Calculated properties

At the DFT (r2SCAN) level, ZnIrCaSi2 (#119) shows a bare plasma frequency ωpl of 4.40 eV, a √⟨v_F²⟩ of 5.01 ×10⁵ m/s, a figure of merit ρ0λ of 14.1 ×10⁻¹⁶ Ω m², a smallest intraband plasma frequency of 3.97 eV, a maximum Drude plasma frequency of 4.60 eV and an electrical resistivity times electron mean free path (ρ·λ) for transport along the best axis of 13.2 ×10⁻¹⁶ Ω m².
At the r2SCAN+rVV10 level, La6IrSe5 (C2/m) shows a bare plasma frequency ωpl of 1.61 eV, a √⟨v_F²⟩ of 2.24 ×10⁵ m/s, a figure of merit ρ0λ of 45.2 ×10⁻¹⁶ Ω m², a smallest intraband plasma frequency of 1.56 eV, a maximum Drude plasma frequency of 1.67 eV and an electrical resistivity times electron mean free path (ρ·λ) for transport along the best axis of 42.3 ×10⁻¹⁶ Ω m².